Simulation summary

* WF6(g) + 7/4 Si2H6(g) → WSi2(s) + 3/2 SiF4(g) + 21/4 H2(g): RPBE//rev-vdW-DF2 (remark: this method missed its lab check, putting depositions too far uphill) electronic reaction energy -5.60 eV, reaction free energy with each gas at 1 bar (200 °C) -7.59 eV, reaction free energy with each gas at 1 bar (300 °C) -7.97 eV, reaction free energy with each gas at 1 bar (400 °C) -8.35 eV
* amorphous HfO2 surface bearing 6.7 OH groups per nm², reaction O-H* + BCl3 → O-BCl2* + HCl, simulation cell cross-section 1.19 nm²: r2SCAN+rVV10 (remark: one patch of a glass that a learned potential made; the saddle covers only an earlier part of the step) Bader charge of the reacting B atom at the transition state 2.17 e, Bader charge of the reacting Cl atom at the transition state -0.70 e
* InGaZnO4 [P2/m], Sn on Ga's site next to interstitial H, with its cations ordered, net spin 1 μB at charge +1 and 0 μB at charge 0, in a metastable form at charge +1: HSE06 (remark: one charge is never the lowest (negative U); the pair isn't bound at some charges) mass-weighted displacement ΔQ between the charge states (+1/0) 3.57 amu^½ Å, largest displacement of an atom between the charge states (+1/0) 0.67 Å
* gas-phase reaction Co(iPr-amd)2 → CoH(iPr-amd) + CH3CH(CH3)NC(CH3)NC(CH3)CH3, iPr-amd: N,N'-diisopropylacetamidinate: PBE0-D3(BJ) (remark: not checked against measurements) reaction enthalpy at 298 K 246.6 kJ/mol, reaction entropy at 298 K and 1 bar 212 J/(mol K)
* rupture of the Si–N linkage upon OH⁻ attack on Si(NHSiH3)3–NH2 (a molecular model of silicon nitride) in aqueous media, with 3 extra explicit water molecules and 1 M etchant, via an associative route: ωB97M-V/C-PCM//B3LYP-D4 (remark: this method missed its lab check; in ωB97M-V/SMD it lies below a neighboring minimum, so is no barrier from that side) Gibbs energy of the third transition state relative to the separated reactants (Si-N breaks and H transfer, 25 °C) 19.6 kJ/mol
* reaction Ru(dmbd)(CO)3* → Ru(CO)3* + dmbd* on Al-terminated RuAl(100), dmbd: 2,3-dimethylbutadiene: rev-vdW-DF2 (remark: this method missed its lab check; DFT didn't follow the whole path) activation barrier from the adsorbed reactant 0.41 eV, energy of the transition state relative to the gas-phase reactant -0.87 eV
* the gas-phase dissociation MoCl2Br2 → MoClBr2 + Cl: B2GP-PLYP-D3(BJ)//ωB97X-D3(BJ) (remark: not checked against measurements) bond dissociation energy at 0 K 3.56 eV
* dissociation of adsorbed SiHCH3 into adsorbed SiCH3 and H on Co(0001): harmonic transition-state theory on r2SCAN+rVV10//rev-vdW-DF2 (remark: the same calculation in rev-vdW-DF2 missed its lab check on barriers) log10 of the forward rate constant in s⁻¹ (200 °C) 12.8, log10 of the forward rate constant in s⁻¹ (300 °C) 12.8, log10 of the forward rate constant in s⁻¹ (400 °C) 12.8, log10 of the backward rate constant in s⁻¹ (300 °C, per site at unit coverages) 11.1
* rock salt ZnO with uncompensated vacancies on 2.08% of the O sites, stress-free, Zn48O47 cell: LDA (remark: not checked against measurements) lattice constant a 4.210 Å
* clean Si(001)-2×1, band of the bend of SiH bonded to three Si (2 modes per cell) at the reacting site after the step H2O(g) → OH* + H* (at the two atoms of one dimer (bare Si and bare Si)), 2.4 nm² cell: r2SCAN+rVV10 (remark: the product may have lower forms) harmonic wavenumber of the band's lowest mode 594 cm-1, harmonic wavenumber of the band's highest mode 620 cm-1
* gas-phase protolysis Rh(cod)Cp + HCOOH → Rh(HCOO)(cod) + CpH, cod: 1,5-cyclooctadiene: r2SCAN-D4//ωB97X-D3(BJ) (remark: the same calculation in ωB97M-V missed its lab check on activation energies; part of the path wasn't followed, so the barrier may be higher) activation enthalpy at 298 K (from separated reactants, singlet path) 71.8 kJ/mol
* C diffusing outward at the Rh(110) surface, C areal density 1.6 nm⁻², from the energetically preferred site 2.15–4.3 Å below the surface to that in the top 2.15 Å: BEEF-vdW + harmonic transition-state theory on rescaled rev-vdW-DF2 geometries and vibrations log10 of the rate constant in s⁻¹ (200 °C) -2.9, log10 of the rate constant in s⁻¹ (300 °C) -0.1, log10 of the rate constant in s⁻¹ (400 °C) 1.9
* TaN [P-6m2], randomly placed O atoms on N sites, c = 5.9/100 per lattice site, or 12% relative to N sites only: PBEsol root-mean-square displacement of the atoms from their lattice sites 0.02 Å, largest principal strain against the perfect crystal at equal volume (in any cell, uncertain by up to 2 points) 0.3 %
* Ge, O at an interstitial site neighboring substitutional C, defect charge 0, lattice constants taken from experiment: r²SCAN (remark: such values missed their lab check; one k-point can split like atoms by about 0.3 eV) initial-state Ge 2p binding-energy shift from the perfect crystal (one atom 1.3 Å from the defect's centre) 0.10 eV, initial-state Ge 2p binding-energy shift from the perfect crystal (mean over 2 atoms 2.4 Å from the defect's centre) 0.47 eV, initial-state Ge 2p binding-energy shift from the perfect crystal (one atom 3.2 Å from the defect's centre) -0.17 eV, initial-state Ge 2p binding-energy shift from the perfect crystal (one atom 3.3 Å from the defect's centre) 0.26 eV, initial-state Ge 2p binding-energy shift from the perfect crystal (one atom 3.4 Å from the defect's centre, the lower in value of 2 sorts there) -0.03 eV, initial-state Ge 2p binding-energy shift from the perfect crystal (one atom 3.4 Å from the defect's centre, the higher in value of 2 sorts there) 0.09 eV
* migration of the F atom from a deeper site toward the Si-terminated (111) surface of CoSi2, 4.0 F/nm² adlayer (2/cell), weakest-bound atom, 2.58–5.16 Å deep → subsurface ≤ 2.58 Å deep, most stable site of each range, rest on the surface: RPBE + harmonic transition-state theory on rescaled rev-vdW-DF2 geometries and vibrations (remark: not checked against measurements; the thin clean slab is slightly more stable with its upper planes slid; a whole plane shifted sideways, so it may depend on the slab's size; the saddle leads to a state with a displaced host atom) log10 of the rate constant in s⁻¹ (200 °C) 10.0, log10 of the rate constant in s⁻¹ (300 °C) 10.5, log10 of the rate constant in s⁻¹ (400 °C) 10.8
* gas-phase reaction Ru(C2H5)Cp(CO)2 + Si(NH2)4 → Ru(NH2)Cp(CO)2 + Si(NH2)3(CH2CH3), second reactant: a molecular model of an amino group; surface modeled: silicon nitride: PW6B95-D3(BJ)//ωB97X-D3(BJ) (remark: not checked against measurements) reaction enthalpy at 298 K 101.6 kJ/mol
* YRhGa [Pnma], r2SCAN structure, axes b < a < c: LAK product ρλ of resistivity and mean free path (constant mean free path, along a) 15.4 ×10⁻¹⁶ Ω m², product ρλ of resistivity and mean free path (constant mean free path, along b) 9.62 ×10⁻¹⁶ Ω m², product ρλ of resistivity and mean free path (constant mean free path, along c) 52.5 ×10⁻¹⁶ Ω m², product ρλ of resistivity and mean free path (constant mean free path, from the conductivity's mean over directions) 16.0 ×10⁻¹⁶ Ω m²
* ReOF4⁻(g) → ReF4(g) + O⁻(g): ωB97M-V//ωB97X-D3(BJ) (remark: not checked against measurements) dissociation energy at 0 K 7.53 eV
* SiF(NH2)⁺ → Si(NH2)⁺ + F (gas phase): ωB97M-V//ωB97X-D3(BJ) (remark: not checked against measurements) dissociation energy at 0 K 3.65 eV
* beta-Si3N4 [P63/m], N on Si's site, net spin 1 μB at charge 0 and 0 μB at charge -1, in a metastable form at charge -1: HSE06 (remark: such energies were too low in their lab check) vertical emission energy if radiative (electron capture at charge 0) 2.76 eV, vertical photoionization energy (electron release from charge -1) 4.15 eV, vertical emission energy if radiative (hole capture at charge -1) 1.62 eV, vertical photoionization energy (hole release from charge 0) 3.00 eV
* free-standing (011) slab of polar orthorhombic (Pca21) ZrO2 with 8 cation layers, polarization along c, H2O adsorbed on both sides, 2 per side per 38 Å² surface cell: r2SCAN+rVV10 (remark: the same calculation in HSE06 missed its lab check; it may have no barrier to the lower form; sensitive to the arrangement of H; only metastable; the k-mesh can miss a band edge) ionisation energy (from the bulk band edge, polarization's positive face) 4.87 eV, ionisation energy (from the bulk band edge, polarization's negative face) 6.92 eV
* STHs (O-O peroxide defect, q = +2) in a-Ga-Zn-O (Ga/Zn = 2/1), within a few Å of a VBM O site, initial bond lengths: O–Ga 1.85 Å, O–Zn 1.91 and 1.94 Å: DD-PBE0 (remark: a learned potential made the glass; not checked against measurements, and a related check on crystals missed; one site in one model) transition level below conduction band (+2/0) 3.34 eV, transition level above valence band (+2/0) 1.31 eV
* SiH3OC(CH3)(CHC(CH3)(O)) adsorbed on Sc/Si-terminated ScSi(010) (axes c < a < b): detailed balance with unit sticking on RPBE//rev-vdW-DF2 (remark: the same calculation in rev-vdW-DF2 missed its lab check on binding energies; the program warned about an electronic state; a lower, chelated state may have been missed) log10 of the desorption rate constant in s⁻¹ (200 °C) 1.4, log10 of the desorption rate constant in s⁻¹ (300 °C) 4.7, log10 of the desorption rate constant in s⁻¹ (400 °C) 6.9
* bare C54-TiSi2(001), reaction Si(nPr)(OMe)3 → C6H15O3Si* + H* (by C-H scission; Si(nPr)(OMe)3 = trimethoxy(propyl)silane), 1.57 nm² cell: optB88-vdW//r2SCAN+rVV10 (remark: r2SCAN+rVV10 missed its lab check on barriers; a lower, reacted state exists; includes a rearrangement of the surface; the slab has a lower form) activation barrier (from the adsorbed state) 1.22 eV